Simulation summary

* MgCp2 adsorbed on bare Rh(111), coverage 1.01 per nm², intact: r²SCAN+rVV10 (remark: partly dissociated, with a bond stretched by over 18%; at best metastable, as a reacted form is lower in r2SCAN+rVV10) shortest bond from adsorbate Mg to surface Rh 2.61 Å, shortest bond from adsorbate C to surface Rh 2.19 Å, shortest bond from adsorbate H to surface Rh 1.93 Å, largest change in Mg-C bond length on adsorption 1.842 Å, largest change in C-H bond length on adsorption 0.053 Å, largest change in C-C bond length on adsorption 0.038 Å